Calculated properties

DFT-PBE run on MgO [I4/mmm], neutral O vacancy defect (VO), (001) biaxial strain ε = -1.2%, 32-atom cell, Mg-rich limit finished: formation energy = 1.27 eV